Simulation summary

Task: estimate the r2SCAN result for half-Heusler ScPdSb.
Answer: clamped-ion dielectric permittivity ε(∞) 16.19, lowest zone-center optical phonon frequency 168 1/cm, highest optical phonon frequency for q → 0 including the nonanalytic term 230 1/cm and 1/ε∞ − 1/ε_0 0.0101

Q: What does r2SCAN+rVV10 give for Y8C6I9 (space group C2/m)?
A: The plasma frequency anisotropy ωp,max/ωp,mid is 5.2.

Q: What does PBE give for Mn1 Pt2 Zn1 (space group I4/mmm)?
A: The maximum local magnetic moment is 3.72 μ_B, the μ0M is 0.00 T, the Fermi-level spin polarization magnitude is 0.0 % and the E(lowest non-FM order) − E(FM) is -121 meV per magnetic atom.

Q: What does r2SCAN, of the electrons alone, at long wavelengths give for F6 Ga1 K1 Tl2 (space group Fm-3m)?
A: The refr. index is 1.650 and the birefringence is 0.000.

Q: What does scattering in proportion to the density of states in LDA with spin-orbit coupling give for Li4CeSn2 (space group R-3m) (temperature: 300, doping: 20)?
A: The S (n-type, 10²⁰ cm⁻³, 300 K, τ ∝ 1/DOS) is 285 μV/K and the Seebeck coefficient at 300 K and a hole concentration of 10²⁰ cm⁻³ (scattering rate proportional to the DOS) is 217 μV/K.

Task: estimate the r2SCAN+rVV10 result for Cs3BiBr6 (space group P42/m).
Answer: minimum optical vibrational frequency 28 1/cm and maximum phonon frequency ω_max 166 1/cm

Q: What does r2SCAN give for Ba1 Mg2 S1 Se2 (space group Cmc21)?
A: The low-frequency dielectric constant is 8.7.

As measured, ZnTe (F-43m) has a density of 5.51 g/cm³ (300 K) and a cohesive energy of 109 kcal/mol.
Q: What does r2SCAN+rVV10 give for rocksalt zinc telluride (space group Fm-3m)?
A: The ρ_calc is 6.93 g/cm³, the formation energy with respect to competing phases is 300 meV per atom, the atomization energy per atom is 2.33 eV atom⁻¹ and the Fermi-level density of states is 0.50 per eV per atom.